Simulation summary

Compound; Symmetry; System; Theory; Remark; Result
monoclinic ZrO2; P21/c; Os on Zr's site, charge +3, spin 1/2, about C1 symmetry, nucleus: O with 1 Os at 1.84 Å and 2 Zr at 2.33 to 2.34 Å, 1.84 Å from the atom with the most spin; DD-PBE0 on HSE06 geometries; -; "isotropic ¹⁷O hyperfine coupling a -6.89 MHz; axial ¹⁷O hyperfine coupling b (A∥ = a + 2b) -18.2 MHz; quadrupole coupling eQVzz/h of ¹⁷O -5.91 MHz; net spin on the atom (in its Voronoi cell) 0.102 electrons"
monoclinic HfO2; P21/c; Mg on Hf's site next to W on Hf's site, charge -1, spin 1/2, about C1 symmetry, nucleus: O with 1 W at 1.93 Å and 2 Hf at 2.13 to 2.17 Å, 1.93 Å from the atom with the most spin; DD-PBE0 on HSE06 geometries; -; "isotropic ¹⁷O hyperfine coupling a 3.05 MHz; axial ¹⁷O hyperfine coupling b (A∥ = a + 2b) -5.43 MHz; quadrupole coupling eQVzz/h of ¹⁷O -2.58 MHz; net spin on the atom (in its Voronoi cell) 0.033 electrons"
alpha-Al2O3; -; Ca–Ge complex (Ca_Al–Ge_Al), charge +2, spin 1, about C1 symmetry, nucleus: O with 4 Al at 1.88 to 2.15 Å and 1 O at 2.13 Å, 7.14 Å from the atom with the most spin; r²SCAN on HSE06 geometries; in a test radical the isotropic part was over 25% off the all-electron value; "isotropic ¹⁷O hyperfine coupling a -38.2 MHz; axial ¹⁷O hyperfine coupling b (A∥ = a + 2b) -36.3 MHz"
HfZrO4; Pc; Ga–W complex (Ga_Hf–W_Hf), polar orthorhombic phase, Hf and Zr in alternate (001) planes, charge 0, spin 1/2, about C1 symmetry, nucleus: O with 1 W at 2.04 Å, 2 Zr at 2.15 to 2.33 Å and 1 Hf at 2.31 Å, 2.04 Å from the atom with the most spin; DD-PBE0 on HSE06 geometries; -; "isotropic ¹⁷O hyperfine coupling a 0.39 MHz; axial ¹⁷O hyperfine coupling b (A∥ = a + 2b) -5.07 MHz; quadrupole coupling eQVzz/h of ¹⁷O -2.15 MHz; net spin on the atom (in its Voronoi cell) 0.041 electrons"